Calculated properties

formula, space group, case, theory, remark, result
SnCl2F, I4/mmm, at 6 GPa, r2SCAN, doubtful, hole mass (harmonic mean over directions) 0.405 m_e
SrZrTeO₆, #149, at 9 GPa, PBEsol, doubtful, hole mass (harmonic mean over directions) 1.376 m_e
POF, #4, "+3.6% uniaxial strain along [001], other dimensions held", GLLB-SC, doubtful, hole mass (harmonic mean over directions) 1.505 m_e
Ba₄GaTaO₈, #65, -, MS0, doubtful, hole mass (harmonic mean over directions) 1.475 m_e
Hf₂GeSiO₈, #82, "+1.5% biaxial strain in the (001) plane, other dimensions held", SCAN, doubtful, hole mass (harmonic mean over directions) 1.534 m_e
barium zirconate, #140, +2.25% shear strain between [100] and [001], WC, doubtful, hole mass (harmonic mean over directions) 1.555 m_e
Mg₃Cd₂ZnSe₆, #156, -, LDA, -, hole mass (harmonic mean over directions) 0.384 m_e
Hg₂Pb₂SSe₃, #156, -, r2SCAN, -, hole mass (harmonic mean over directions) 0.209 m_e
C₈H₈ClNO₆, #2, at 4 GPa, LDA, doubtful, hole mass (harmonic mean over directions) 3.545 m_e
Sr₂CaNP, #74, -, PBEsol, -, hole mass (harmonic mean over directions) 0.287 m_e; highest zone-centre vibration of the computed cell 427.4 cm⁻¹
C₈H₁₈N₂Se₄, #12, -, r2SCAN+D3(BJ), -, hole mass (harmonic mean over directions) 2.338 m_e
LaLuO3, P3m1, -, PBEsol, -, hole mass (harmonic mean over directions) 1.148 m_e